[DFT (r2SCAN)] orthorhombic Cu₂ZnO₂ (copper zinc oxide) (Pca2₁): density = 6.14 g/cm³, cohesive energy = 3.89 eV/atom, states at Fermi level = 0.021 per eV per atom
[DFT (r2SCAN)] hexagonal intermetallic Ca₃Ni₅ (P6₃/mmc): largest atomic moment = 0.29 μB, magnetisation = 0.08 T, size of the spin polarisation at Fermi level = 54 %, lead of parallel spins over the best other order = 8 meV per magnetic atom
[DFT (r2SCAN)] trigonal Nb₈V₃N₁₂ (niobium vanadium nitride) (P-31m): volume = 10.5 Å³ per atom
[r²SCAN+U] monoclinic Mg₁₂Cd₂Zn₄Ni₃O₂₁ (Cm) (remark: the magnetic order is undecided): magnetic moment = 0.14 μB per atom
[r²SCAN+U] monoclinic ErNi₂ScO₅ (erbium nickel scandium oxide) (P2₁/c): formation energy = -2.73 eV per atom
[the learned potential PET-OMATPES, at its own relaxed structure and not DFT's] hexagonal intermetallic Sc₂₁Mn₃Ni₄ (P-6m2): volume in a learned potential, at its own relaxed structure = 21.25 Å³ per atom, formation energy in a learned potential, at its own relaxed structures = -0.100 eV per atom, energy above rivals in a learned potential, at its own relaxed structures = 74 meV per atom
[an optimally tuned hybrid with spin-orbit coupling] MgTe (I-43m): calculated band gap = 4.35 eV; vs lab value: MgTe (phase not stated): band gap = 3.49 eV
[DFT (r2SCAN)] orthorhombic GdSc₃O₆ (gadolinium scandium oxide) (Pbca): formation energy = -3.80 eV per atom
[r²SCAN+rVV10] tetragonal Ag₂MgSnSe₄ (silver magnesium tin selenide) (I-42m): magnetic moment = 0.00 μB per atom
[DFT (r2SCAN)] triclinic Mg₂TiNbO₅N (P1): formation energy = -2.77 eV per atom
[r²SCAN+U] monoclinic GaV₂O₅ (gallium vanadium oxide) (C2/c): largest atomic moment = 1.42 μB, magnetisation = 0.00 T, lead of parallel spins over the best other order = -8 meV per magnetic atom
[r²SCAN+rVV10] LiCuIn2Te4 (I-4): density = 5.42 g/cm³, energy above competing phases = 6 meV/atom, cohesive energy = 3.17 eV/atom